Computed values

According to r2SCAN, Y2MnPdC (P4/mmm) (remark: metallic, and in good metals electrons carry most of the heat) has a bulk/shear modulus ratio of 1.73, a speed of longitudinal sound waves of 5.33 km s⁻¹, a sound velocity vT (shear mode) of 3.05 km s⁻¹, a Debye-averaged speed of sound of 3.38 km s⁻¹, a Debye temperature TD of 379 K and a minimum phonon thermal conductivity of 0.90 W/(m K).

According to r2SCAN+rVV10, C19H7BF10O (P-1) has an avg. Bader vol. (C) of 9.2 Å³, an avg. Bader vol. (H) of 6.4 Å³, an avg. Bader vol. (B) of 2.4 Å³, an avg. Bader vol. (O) of 13.6 Å³ and an avg. Bader vol. (F) of 15.0 Å³.

At the r2SCAN level, Ba3Ge4Si2 (C2/m) shows an avg. Bader vol. (Ba) of 28.7 Å³, an avg. Bader vol. (Ge) of 29.3 Å³ and an avg. Bader vol. (Si) of 25.1 Å³.

According to HSE06, ZnInGaTe3S (P1) has a computed minimum vertical gap between the valence and conduction bands of 1.93 eV, a computed band gap in the presence of spin-orbit coupling of 1.70 eV and a computed lowest direct energy gap with spin–orbit effects of 1.72 eV.

According to r2SCAN+rVV10, monoclinic K2TeCl6 has a second-order elastic constant C46 of 1.3 GPa.

According to r2SCAN+U, ordered inverse spinel Mn2TiO4 has an avg. Bader vol. (Mn) of 10.9 Å³, an avg. Bader vol. (Ti) of 6.8 Å³ and an avg. Bader vol. (O) of 13.3 Å³.

According to r2SCAN shifted to the HSE06 gap with spin–orbit coupling, Rb3Bi2ScS6 (C2/m) has an index of refraction at 589 nm for light polarized perpendicular to the ab-plane of 2.71, an a-axis refractive index at 589 nm of 3.36 and a refractive index along the b axis at 589 nm of 3.36.

At the r2SCAN level, Sc10Ga3As3 (P-62m) shows an electron count per formula unit in the interstitial region of 0.41.

At the r2SCAN level, SrNbTeO6 (P-31c) shows a 4d orbital population per Nb atom (occupied states) of 2.6, a centroid of the occupied Nb 4d PDOS (EF = 0) of -5.86 eV, a 5s orbital population per Te atom (occupied states) of 1.1, a centroid of the occupied Te 5s PDOS (EF = 0) of -9.78 eV, a 5p orbital population per Te atom (occupied states) of 1.4 and a centroid of the occupied Te 5p PDOS (EF = 0) of -7.73 eV.

According to r2SCAN+rVV10, Y2MnFeCl2 (P3m1) has a current spin polarization of 37 %.

At the r2SCAN level, ScZr5Al3 (P63/mcm) shows an average Sc Bader charge of 1.16 e, an average Zr Bader charge of 0.62 e and an average Al Bader charge of -1.43 e.

At the r2SCAN level, PaSc2Fe2 (Immm) shows an average Pa Bader charge of -0.04 e, an average Sc Bader charge of 1.42 e and an average Fe Bader charge of -1.40 e.